DFT results

According to DFT-r2SCAN, ZrCuRbSe3 (Cmcm, orthorhombic) has an energy of formation of -1.33 eV per atom.
According to HSE06, corrected for spin-orbit coupling, stephanite (Ag5SbS4) has an energy of formation of -0.18 eV per atom.
According to vdW-DF3-opt2, chalcopyrite GaCuS2 has an energy of formation of -0.62 eV per atom.
According to RPBE, Co3O4 (Fd-3m, cubic) has an energy of formation of -0.88 eV per atom. Experiment gives it a formation enthalpy of -910 kJ/mol (298.15 K, emf).